Calculated properties

ordered InTe0.5Se0.5 (P63mc), isolated sheet, 3-layer slab by r2SCAN+D3(BJ) (remark: doubtful) => valence band maximum below the vacuum level 5.1 eV
SnSi7C8 (P3m1), In substituting for Si (site 5 of 7), 14.3% In by DFT-PBEsol => computed energy gap between occupied and unoccupied states 0.000 eV
zinc-blende GaAs (F-43m), (110) surface, 14.2 Å film by PBE+D3(BJ) => valence band maximum below the vacuum level 4.9 eV; vs experiment: ionisation energy 5.4 eV (single crystal, (110) face, cleaved surface, photoelectric yield spectra)
Al1 Ga1 P1 Sb1 (R3m) by PET-MAD-S 1.6+D3(BJ) (machine-learned potential) => lowest zone-center optical phonon frequency (negative if imaginary) 72.39 1/cm